crystal; system; functional; remark; result
an N vacancy with added H near the interface of Si3N4 on the polar faces of GaN; 5.1 Å into the amorphous Si3N4 from interface 1, the Ga face, (0001), of GaN against Si3N4; hybrid DFT (HSE06); "one site in one model; includes a wider rearrangement of the stack; its rebonding leaves an atom further out short of a bond; the passivant doesn't stay bonded at the defect; its depth differs with its charge; not checked against measurements"; E_b vs. free H atom (E_F = E_V of GaN, positive when bound) 3.39 eV
an O vacancy with added H near the interface of amorphous Al2O3 on amorphous InGaZnO4; 2.0 Å into the amorphous Al2O3 from interface 1; HISS; "one site in one model; the defect moves or rebonds away from this site; a lower structure may be missing; the passivant doesn't stay bonded at the defect; includes a wider rearrangement of the stack; its depth differs with its charge; not checked against measurements"; "energy released on binding a free H atom, with the Fermi level at the valence-band maximum of amorphous InGaZnO4 6.18 eV; binding energy with respect to atomic H (positive = exothermic binding) at E_F = E_V + E_g/2 of amorphous InGaZnO4 4.40 eV; E_b(H) at E_F = E_C of a-InGaZnO4 (vs. free H atom, E_b > 0 means bound) 2.62 eV"